DFT results

Within DFT (r2SCAN), an O atom (bonded to 2 Ga and 3 Zn; to 2 Ga and 2 Zn without the defect; 3.16 Å from the defect) at an O vacancy holding one H (charge -1; as H on metal; the missing O was bonded to 1 In and 3 Zn; nearest metals In at 1.4 Å, Zn at 2.2 Å, Zn at 2.4 Å, Zn at 3.0 Å and In at 3.2 Å) in InGaZnO4 in the amorphous state (remark: not checked against measurements; a learned potential made the glass; metals trap two of the electrons, and in HSE06 such forms are almost never as stable as charge +1; includes a lasting rearrangement of the glass; without the cell's charged background, about 0.2 eV higher per unit of positive charge; with the core hole its sign may differ) is found to have a ΔEB(O 1s, initial state) with respect to the pristine-film O average of 0.11 eV and an O 1s binding energy shift in the initial-state approximation, relative to the same atom without the defect of 0.40 eV.